Computed values

1. rhombohedral BaCa₃Pt₆Cu₂ in R3m: r²SCAN polycrystalline shear wave velocity 2.013 km/s, Debye temperature (elastic) 252.9 K
2. monoclinic Sn₅PbO₈ in P2/m: SevenNet-0 (machine-learned potential) (remark: doubtful: it relaxed to a cell whose proportions differ from the given one's by over 8%) polycrystalline shear wave velocity 1.855 km/s, Debye temperature (elastic) 240.7 K
3. tetragonal Co₂Pt₃Cu in P4/mmm: GGA-PBEsol polycrystalline shear wave velocity 2.581 km/s, Debye temperature (elastic) 364.7 K
4. Mg3BePo4 in P-43m: r²SCAN polycrystalline shear wave velocity 1.607 km/s, Debye temperature (elastic) 165.8 K
5. monoclinic Rb₄ZnCdPbSn in Cm: MACE-MPA-0 (machine-learned potential) polycrystalline shear wave velocity 1.154 km/s, Debye temperature (elastic) 109.8 K
6. GaAlSTeSe in P1: PET-OMAD-S (machine-learned potential) polycrystalline shear wave velocity 2.120 km/s, Debye temperature (elastic) 236.4 K
7. monoclinic Y₃Cu₂Pd₂Ga₄ in Cm: PET-MAD-S 1.6 (machine-learned potential) polycrystalline shear wave velocity 2.302 km/s, Debye temperature (elastic) 291.1 K
8. orthorhombic La₂CuNiRu₂Ge₄ in C222: HSE polycrystalline shear wave velocity 2.605 km/s, Debye temperature (elastic) 329.4 K
9. tetragonal La₂FeAlC in P4/mmm: r²SCAN polycrystalline shear wave velocity 2.498 km/s, Debye temperature (elastic) 293.8 K
10. hexagonal Fe₃As in P6₃/mmc: GGA-PBEsol polycrystalline shear wave velocity 2.163 km/s, Debye temperature (elastic) 322.5 K
11. monoclinic Ba₄H₄Se₄I₃Br in Cm: PET-OMat-S (machine-learned potential) polycrystalline shear wave velocity 1.099 km/s, Debye temperature (elastic) 111.4 K
12. hexagonal Sc₆CuTeSe in P6̄: HSE polycrystalline shear wave velocity 3.261 km/s, Debye temperature (elastic) 389.9 K
13. rhombohedral LaY₃Zn₃Ga in R3m: r²SCAN polycrystalline shear wave velocity 2.378 km/s, Debye temperature (elastic) 274.3 K
14. monoclinic MgZnCd₄S₂Se₄ in Cm: PET-OMAD-S (machine-learned potential) polycrystalline shear wave velocity 1.843 km/s, Debye temperature (elastic) 209.7 K
15. Cu4MnTe4 in I-42m: GGA-PBEsol polycrystalline shear wave velocity 1.792 km/s, Debye temperature (elastic) 212.8 K
16. orthorhombic LiBi₃O₄At₂ in Amm2: GGA-PBEsol polycrystalline shear wave velocity 1.673 km/s, Debye temperature (elastic) 200.2 K